{"formula": "PtSn2NbSe8", "sg": "P2/m", "xc": "r2SCAN+D3(BJ)", "mean bond length between the Se site and its 3 nearest neighbours [Å]": 2.643}
{"formula": "BiScKCsSe4", "sg": "P2/m", "xc": "DFT (r2SCAN)", "mean bond length between the Se site and its 3 nearest neighbours [Å]": 2.864}
{"formula": "GaSe", "sg": "C2/m", "xc": "r2SCAN+D3(BJ)", "mean bond length between the Se site and its 3 nearest neighbours [Å]": 2.465}
{"formula": "CsRb2Ir3Se6", "sg": "Cm", "xc": "hybrid DFT (HSE06)", "mean bond length between the Se site and its 3 nearest neighbours [Å]": 2.528}
{"formula": "W3Te5Se", "sg": "Cm", "xc": "r2SCAN+rVV10", "mean bond length between the Se site and its 3 nearest neighbours [Å]": 2.536}
{"formula": "ordered Zr0.5Ti0.5Se2", "sg": "P2/m", "xc": "rVV10", "mean bond length between the Se site and its 3 nearest neighbours [Å]": 2.657}